We ran r²SCAN on a Ga atom (bonded to 4 O; 3.95 Å from the defect) at an O vacancy (charge +2; the missing O was bonded to 2 In and 1 Ga; nearest metals In at 2.2 Å, Ga at 2.3 Å, In at 2.4 Å, In at 3.3 Å and Ga at 3.6 Å) in a-InGaZnO4 at a low density of 5.53 g/cm³ (remark: not checked against measurements; a learned potential made the glass; without the cell's charged background, about 0.2 eV higher per unit of positive charge; with the core hole its sign may differ) and found that its initial-state Ga 1s binding-energy shift (relative to its element's mean in the defect-free film) is -0.31 eV and its initial-state Ga 1s binding-energy shift (relative to the same atom without the defect) is -0.01 eV.